Simulation summary

ordered Sc2In0.5Al0.5 [P-6m2], (11-20) facet, 9.8 Å film by LDA (remark: doubtful: it includes the strain energy of another functional's geometry) → surface energy γ 1.43 J/m^2
CsRbCa2Bi2 [P4mm] by HSE06 → calculated Eg 1.44 eV
La2NiPtO6 [P21/c], (010) facet, 11.3 Å film by HSE12s → IP 6.47 eV
LiZrRhSn [F-43m], (110) surface, 4.5 Å film by HISS+SOC → calculated lowest direct bandgap 0.722 eV
Co2Pt3Ni [P-3], Co_Ni⁰, 36-atom cell by PBEsol → average outward movement of the atoms coordinating the defect site -0.008 Å, largest displacement of a host atom 0.026 Å
WB4 [P63/mmc], (10-10) facet, 7.6 Å film by HSE06 (remark: doubtful: it includes the strain energy of another functional's geometry) → surface energy γ 3.17 J/m^2
K4PdAs2 [R-3m] by OFR2 → electronic DOS in a window of about ±0.2 eV centered on the Fermi energy 0.853 states/eV per atom
Mg3Y3PtSi2 [P-62m], Y_Mg⁰, 27-atom cell, from the pure elements by r²SCAN+D3(BJ) (remark: doubtful: it includes the strain energy of another functional's geometry) → formation energy E_f 0.32 eV
SrMoF6 [Fm-3m] by TM → spin polarisation near the Fermi level 100 %, largest on-site spin moment 1.698 μ_B
LaPdNi3B [P6/mmm], neutral La vacancy (6-fold site), 36-atom cell by r²SCAN+rVV10+SOC → electronic DOS in a window of about ±0.4 eV centered on the Fermi energy 0.424 states/eV per atom
In2CoNiSb2, (11-20) film, about 9 Å thick ({110} on the underlying cubic axes), with Ag for the outermost Co by optPBE-vdW (remark: doubtful) → WF 4.37 eV
GeRhTe3, Rh_Te⁰ in a sheet, 30-atom cell by HSE06 (remark: doubtful: a missing or small moment may come from starting with too little spin, or none) → calculated maximum bandgap in the neighbourhood of the Fermi energy 1.160 eV, calculated highest occupied to lowest unoccupied eigenvalue gap 0.000 eV
AlSiCN [P3m1], (11-20) facet, 10.8 Å film by PET-OMat-S (machine-learned potential) → surface energy γ 2.41 J/m^2
TaPt [P4/nmm], (110) surface, 7.1 Å film by r²SCAN+D3(BJ) → surface energy γ 2.61 J/m^2
In2SSeTe [Cm], sheet, 2 layers by rev-vdW-DF2 (remark: doubtful) → WF 5.09 eV
LaSc3Zn4 [P4/mmm], Ta_Sc (site 2 of 3), 1 in 12 by r²SCAN → ΔE_sub 2.01 eV
Ru2Co2NiAl5 [Amm2], (010) facet, 6.1 Å film by PBEsol → electronic DOS in a window of about ±0.2 eV centered on the Fermi energy 0.850 states/eV per atom, spin polarisation near the Fermi level -1.59 %, largest on-site spin moment 0.297 μ_B
CrIr2Pd [R-3m], (11-20) facet, 8.0 Å film by PBEsol → surface energy γ 2.89 J/m^2
CaFe2SiP [I4mm] by PET-OMat-S (machine-learned potential) → bulk modulus B0 99 GPa
Y5RuIn4 [P4/mmm], V_Y⁰ (site 2 of 3), 40-atom cell by r²SCAN → largest displacement of a host atom 0.314 Å
Rb2PdH4 [I4/mmm] by AM05 → bulk modulus B0 13 GPa
Ca2ScRh7P3 [I-4m2], V_Ca⁰, 26-atom cell by HSE06 → electronic DOS in a window of about ±0.4 eV centered on the Fermi energy 0.444 states/eV per atom
LaYNi4Ga2 [P-6m2], neutral Ga interstitial, 32-atom cell, from the pure elements by HSE06 (remark: doubtful: it includes the strain energy of another functional's geometry) → formation energy E_f 0.38 eV
LaCuZr2N4 [P21/m], Zn substituting for Cu, 1 in 4 by PBEsol (remark: doubtful: it relaxed to a cell whose proportions differ from the given one's by over 8%) → ΔE_sub -0.33 eV